DFT results

Ac2CsF7 (No. 65), (100) surface, film thickness 15.5 Å by HSE06 hybrid DFT → electron affinity (EA) 1.32 eV
Sr2SiO4 (Fddd), (010) surface, 5.1 Å film by r2SCAN meta-GGA → electron affinity (EA) 2.03 eV
Ba2O8Zr3 (No. 12), (110) surface, film thickness 17.2 Å by HSE06 hybrid DFT → electron affinity (EA) 0.97 eV
AgAsLi2S4 (No. 121), (100) surface, film thickness 13.9 Å by GGA-PBEsol → electron affinity (EA) 4.63 eV
H4PtSr (No. 71), (001) surface, film thickness 3.5 Å by HSEsol → electron affinity (EA) 3.93 eV
HgKTeTl (No. 216), (110) surface, film thickness 8.5 Å by TASK (remark: doubtful: the cells may differ in a second way, such as a distortion that only some of them made, so their differences needn't come from the stated change) → electron affinity (EA) 1.99 eV
HKNaP (No. 156), (11-20) surface, film thickness 7.4 Å by HISS → electron affinity (EA) 1.89 eV
Se2Te, point defect S(Se) in a sheet, on 1 of 24 sublattice sites by DFT-LDA → electron affinity (EA) 3.79 eV
Rb2OsCl4Br2 (I4/mmm), (100) surface, 10.7 Å film by r2SCAN meta-GGA → electron affinity (EA) 5.41 eV
Cd4SSe2Te (No. 121), (100) surface, film thickness 15.3 Å by HSE06 hybrid DFT (remark: doubtful: the cell's symmetry or starting geometry may have kept it from a lower structure) → electron affinity (EA) 3.99 eV
GaInTe3 (No. 14), (001) surface, film thickness 5.5 Å by GGA-PBEsol → electron affinity (EA) 3.98 eV
cubic BiRb3 (No. 225), (110) surface, film thickness 6.3 Å by r2SCAN meta-GGA → electron affinity (EA) 1.89 eV
scheelite-type ScVO4 (I41/a), (001) surface, 13.2 Å film by PBEsol+U → electron affinity (EA) 5.14 eV
Rh2O3(II)-type gallium sesquioxide, (010) surface, film thickness 10.0 Å by TM → electron affinity (EA) 5.50 eV; vs experiment: Ga2O3 (β): electron affinity = 4 eV (bulk)
BaCu2Sb2Se6 (No. 2), (010) surface, film thickness 13.6 Å by r2SCAN meta-GGA → electron affinity (EA) 4.71 eV
BeCd2O3 (Cmc21), (110) surface, 5.0 Å film by SG4 → electron affinity (EA) 4.00 eV